First-principles data

cubic indium chloride InCl (space group Pm3̄m, cubic) | DFT-HSE06 | calculated direct band gap: 1.64 eV
MgC2 (space group P42/mnm) | r²SCAN+rVV10 | elongation of the Wulff shape: 1 | Wulff shape flatness: 1.58 | area fraction of the dominant facet family in the Wulff shape: 49 % | weighted surface energy of the Wulff shape: 0.75 J/m^2 | formation energy E_f of 5 nm NPs: 0.398 eV/atom | Wulff crystal sphericity: 0.84